formula	space group	case	expt.	method	net magnetic moment [μB/atom]
rhombohedral CrInF6	R-3, #148	-	-	WC	0.38
tetragonal FePt6Pd	P4/mmm, #123	-	-	WC	0.56
orthorhombic RuCo2GeSi2	Amm2, #38	-1% [001] uniaxial strain	-	DFT-r2SCAN	0.31
tetragonal USn3	P4/mmm, #123	biaxially strained by +4.5% in the (110) plane, cell otherwise fixed	-	DFT-HSE06	0.00
CrBiO3	Pm-3m	on the lattice of TiBiO3	unstrained CrBiO3 (C2/c): saturation moment per atom 0.01 μB (in a saturating field, approximate weak net moment of antiferromagnet, below 120 K)	WC	0.58
monoclinic NbCo3NiAg	Cm, #8	Cm ordered phase, 33% dissimilar pairs	-	DFT-HSE06	0.85
PuSn2	Cmmm	-	-	PBEsol+SOC	0.00
MnGa2Se4	I-4	-0.5% uniaxial strain along [001]	-	DFT-r2SCAN	0.71